Computed values

ordered Si0.5Ge0.3125Sn0.1875 in P1, neutral Si vacancy defect (site 3 of 8), 32-atom supercell, elemental reference states / SevenNet-0 (machine-learned potential) / formation energy: 0.5 eV